Calculated properties

Q: What does PBE give for CsKNa2Au4 [Pmmm, No. 47] (superlattice, 2/2 stacking)?
A: The mean distance from K to its 14 nearest neighbours is 3.669 Å.